Simulation summary

1. chromium germanium carbide MAX phase (P6_3/mmc): r2SCAN+rVV10 Cr spin moment 1.98 Bohr magnetons
2. Cr3B4 (Immm): vdW-DF-cx Cr spin moment 0.00 Bohr magnetons